At the GFN1-xTB (tight binding) level, B6NP5 (Pmm2) (remark: without LO-TO splitting) shows a highest zone-center phonon of 859 cm-1.
At the AM05 level, PdCuGa2 (P4/mmm) (remark: without LO-TO splitting) shows a highest zone-center phonon of 207 cm-1.
At the r2SCAN meta-GGA level, ZrPtRuZn (F-43m) (remark: without LO-TO splitting) shows a highest zone-center phonon of 209 cm-1.
At the DFT (PBEsol) level, MgZnGe2As4 (I-4) (remark: without LO-TO splitting) shows a highest zone-center phonon of 305 cm-1.
At the SevenNet-l3i5 (machine-learned potential) level, PtIn2 (Fm-3m) (+4.5% shear strain between [110] and [001]) (remark: without LO-TO splitting) shows a highest zone-center phonon of 121 cm-1.
At the DFT (PBEsol) level, BaPb3Se4 (Cmmm) (remark: without LO-TO splitting) shows a highest zone-center phonon of 151 cm-1.
According to DFT-LDA, GaBr2I (P-1) (at 2 GPa) (remark: without LO-TO splitting) has a highest zone-center phonon of 316 cm-1.
According to HSE06 hybrid DFT, GeSnSSe (Cm) (remark: doubtful: it relaxed to a cell whose proportions differ from the given one's by over 8%; without LO-TO splitting) has a highest zone-center phonon of 294 cm-1.